## rhombohedral BP (R-3m, no. 166), T/K = 300
DFT (r2SCAN) results
median phonon mean free path for heat conduction: 300 nm
median speed of heat-carrying phonons: 6.4 km/s
median phonon lifetime (heat-carrying modes): 50 ps

## monoclinic Lu2Mo3O12 (C2/c, no. 15), T/K = 300
DFT (r2SCAN) results
median phonon mean free path for heat conduction: 8.4 nm
median speed of heat-carrying phonons: 2.1 km/s
median phonon lifetime (heat-carrying modes): 3.4 ps

## orthorhombic Cs5Nb2S4Cl9 (Immm, no. 71), T/K = 300
r2SCAN+rVV10 results
median phonon mean free path for heat conduction: 16 nm
median speed of heat-carrying phonons: 1.5 km/s
median phonon lifetime (heat-carrying modes): 10 ps

## monoclinic YSc3S6 (P21/m, no. 11), T/K = 300
DFT (r2SCAN) results
median phonon mean free path for heat conduction: 17 nm
median speed of heat-carrying phonons: 3.0 km/s
median phonon lifetime (heat-carrying modes): 5.4 ps

## monoclinic BaMn(PO4)2 (C2/m, no. 12), T/K = 600
r2SCAN+U results
median phonon mean free path for heat conduction: 1.6 nm
median speed of heat-carrying phonons: 2.5 km/s
median phonon lifetime (heat-carrying modes): 0.60 ps

## hexagonal Sr2CuZn2P3 (P63/mmc, no. 194), T/K = 300
DFT (r2SCAN) results
median phonon mean free path for heat conduction: 40 nm
median speed of heat-carrying phonons: 2.7 km/s
median phonon lifetime (heat-carrying modes): 14 ps

## monoclinic Sr5CaS6 (C2/m, no. 12), T/K = 600
r2SCAN+rVV10 results
median phonon mean free path for heat conduction: 33 nm
median speed of heat-carrying phonons: 2.8 km/s
median phonon lifetime (heat-carrying modes): 11 ps

## orthorhombic Rb2S (Pnma, no. 62), T/K = 300
r2SCAN+rVV10 results
median phonon mean free path for heat conduction: 5.9 nm
median speed of heat-carrying phonons: 1.4 km/s
median phonon lifetime (heat-carrying modes): 4.2 ps